DFT results

Within GW (G0W0 from r²SCAN), the Te_i^{0} defect in Zn7MgSe2Te6 (P1, no. 1) (calculated in a cell of 32 atoms) is found to have a calculated widest gap near the Fermi level of 2.270 eV and a calculated gap between filled and empty levels of 2.270 eV.
Hf6MnAs2 (P-62m) was studied in r²SCAN+rVV10, where its density of states within about 0.4 eV of the Fermi level equals 0.619 states/eV per atom, its spin polarisation near the Fermi level equals -0.44 % and its largest spin moment on one atom equals 2.542 μB.
The (0 1 0) facet of Hg5BeTe6 (Cm, no. 8) (20.2 Å thick layer) was studied in DFT-HSE06, where its calculated band gap equals 0.99 eV.
Within r²SCAN+rVV10, V substituting for Hf in HfTaB4 (P6/mmm) (1 in 4) is found to have a density of states within about 0.4 eV of the Fermi level of 0.248 states/eV per atom, a spin polarisation near the Fermi level of 12.45 %, a net spin moment of the cell of 1.5 μB and a largest spin moment on one atom of 1.322 μB.
The Bi_Hf defect in HfBaS3 (Cmmm, no. 65) (substituted fraction x = 1/6) was studied in DFT (LDA) (remark: doubtful: it includes the strain energy of another functional's geometry), where its substitution energy equals 5.56 eV.
Au2Cu (P-62m) was studied in DFT-PBEsol, where its density of states within about 0.2 eV of the Fermi level equals 0.296 states/eV per atom.
A neutral Zr vacancy (site 1 of 2) in Zr6C5O (C2/m) (36-atom cell) was studied in DFT-HSE06, where its density of states within about 0.4 eV of the Fermi level equals 0.125 states/eV per atom.
The (0 0 1) facet of Ni4CaSi2 (P42/mnm, no. 136) (9.0 Å thick layer) was studied in SCAN+rVV10, where its density of states within about 0.2 eV of the Fermi level equals 0.657 states/eV per atom.
NiPdCo2 (P-6m2, no. 187) was studied in DFT-PBEsol, where its density of states within about 0.2 eV of the Fermi level equals 1.012 states/eV per atom, its mean Fermi velocity equals 3.181 10⁵ m/s, its spin polarisation near the Fermi level equals -67.32 %, its shear modulus (Hill average) equals 101.7 GPa, its Young's modulus (Hill average) equals 264.7 GPa and its elastic constant C11 equals 375.8 GPa.
The (11-20) surface of YNi2Cu (R-3m) (6.1 Å film) was studied in SOGGA, where its work function equals 4.12 eV.
Within r²SCAN+SOC, the (001) surface of V2W5 (C2/m) (6.9 Å film) is found to have a density of states within about 0.2 eV of the Fermi level of 0.913 states/eV per atom.
Within DFT-r2SCAN, YIr3Al2 (P6/mmm) is found to have an elastic constant C33 of 335.1 GPa, an elastic constant C44 of 91.29 GPa, a Poisson's ratio (Hill average) of 0.273, a longitudinal speed of sound in a polycrystal of 5.251 km/s, a transverse speed of sound in a polycrystal of 2.933 km/s and an elastic Debye temperature of 379.2 K.
Within DFT-r2SCAN, the (010) surface of Cr4Ni (Fmmm) (7.7 Å film) is found to have a density of states within about 0.2 eV of the Fermi level of 1.070 states/eV per atom.
Within DFT-r2SCAN, the (10-11) surface of FeCo2Ni2 (R-3m) (8.5 Å film) is found to have a surface energy of 2.55 J/m2.
CoLaSrH6 (F-43m, no. 216) was studied in rMS-RPBEl, where its net magnetic moment equals 0.22 μB/atom.
Within HISS+SOC, the (1 0 0) facet of MgBaS2 (Pnma, no. 62) (3.6 Å thick layer) is found to have a calculated smallest direct gap of 3.638 eV.
Within r²SCAN+rVV10, Al4Cr3 (I4/mmm, no. 139) is found to have a density of states within about 0.4 eV of the Fermi level of 0.397 states/eV per atom, a spin polarisation near the Fermi level of -17.49 % and a largest spin moment on one atom of 2.259 μB.
Within SevenNet-0 (machine-learned potential), the (0001) facet of Ni3Rh (P63/mmc, no. 194) (8.2 Å thick layer) is found to have a surface energy of 1.81 J/m2.
Within HISS, the (0 1 0) facet of Al3Ag4 (Cm, no. 8) (4.4 Å thick layer) is found to have a calculated band gap of 0.00 eV.
The Nb_V defect in VCsN2 (Fd-3m, no. 227) (substituted fraction x = 1/8) was studied in MS-B86bl, where its calculated widest gap near the Fermi level equals 0.808 eV and its calculated gap between filled and empty levels equals 0.808 eV.
P substituting for Se (site 1 of 5) in Pt4SSe5Te2 (P3m1) (1 in 15) was studied in r²SCAN+rVV10, where its density of states within about 0.4 eV of the Fermi level equals 0.260 states/eV per atom.
The (0 0 1) facet of Mo2WNb3 (Imma, no. 74) (20.3 Å thick layer) was studied in DFT-PBEsol, where its work function equals 4.63 eV.
Within DFT-r2SCAN, HfTaNb2C4 (R3m) is found to have a density of states within about 0.4 eV of the Fermi level of 0.299 states/eV per atom.
Within DFT-HSE06, the Ir_Ru defect in Rh2RuTa (P4/mmm, no. 123) (substituted fraction x = 1/8) is found to have a density of states within about 0.4 eV of the Fermi level of 0.465 states/eV per atom.